surface reaction cyclo[CH2CH2CH2CH2CH2CH2](ads) → cyclo[CH2CH2CH2CH2CH2CH](ads) + H(ads) on Ir(111) by harmonic transition-state theory on RPBE//rev-vdW-DF2 => log₁₀(k_−1/s⁻¹), reverse step, per site with θ = 1 for each reacting adsorbate, T = 300 °C 8.7, log10 of the reactive sticking probability at 300 °C -12.8
AlMe2Cl adsorbed on α-quartz SiO2(0001) with 9.7 F per nm², molecular adsorbate, areal density 0.70 nm⁻² by r2SCAN+rVV10 (remark: not checked against measurements; counts from the monomer, though the vapour can be largely dimers; at best metastable, as a reacted form is lower in r2SCAN+rVV10) => E_ads (negative for stable adsorption) -0.56 eV
reaction Rh(acac)3* → Rh(acac)2* + acac* on Si-terminated MnP-type RhSi(011) (axes b < a < c) precovered with 2.5 N(CH3)2 per nm², 1.58 nm² cell, acac: acetylacetonate by harmonic transition-state theory on RPBE//rev-vdW-DF2 (remark: a lower path may have been missed; may be too fast, as any rise to the separated fragments isn't counted; the reactant is unbound in this method, so this means little) => log10 k_fwd (s⁻¹) at 200 °C -22.6, log10 k_fwd (s⁻¹) at 300 °C -16.9, log10 k_fwd (s⁻¹) at 400 °C -12.9
gaseous AlCl(NHtBu)⁻, singlet, anion of: (tert-butylamido)chloroaluminium by ωB97X-D3(BJ) => r(Al-Cl) 2.321 Å, r(Al-N) 1.853 Å, Cl–Al–N angle 93 deg